First-principles data

Within r2SCAN meta-GGA, Tl substituting for In in Ti5In2N3 in R-3m (1 in 8) is found to have a density of states N(E) averaged over approximately EF ± 0.4 eV of 0.514 states/eV per atom. Within r2SCAN meta-GGA, Cu substituting for Co in MgLaCoAl2 in P4/mmm (1 in 8) is found to have a density of states N(E) averaged over approximately EF ± 0.4 eV of 0.403 states/eV per atom. Within rev-vdW-DF2, hexagonal MoTaS4 in P-6m2, #187 is found to have a density of states N(E) averaged over approximately EF ± 0.4 eV of 0.349 states/eV per atom. A neutral titanium vacancy defect (13-fold site) in hexagonal Ti6PtGe2 in P-62m, #189 (27-atom host supercell) was studied in r2SCAN meta-GGA, where its density of states N(E) averaged over approximately EF ± 0.4 eV equals 1.049 states/eV per atom.